Computed values

Task: estimate the r2SCAN meta-GGA result for MgY2O4 [I4/mmm].
Answer: computed band gap 3.6 eV

Task: estimate the GGA-PBE result for thortveitite-type In2Ge2O7 [C2/m].
Answer: mean electron effective mass 0.22 m_e

Task: estimate the HSE06 hybrid DFT result for a two-dimensional structure of BN (+2% in-plane biaxial strain).
Answer: ionization energy 6.7 eV

Task: estimate the AM05 result for TaYO4 [P2_1/c, monoclinic].
Answer: hole mass (harmonic mean over directions) 3.512 m_e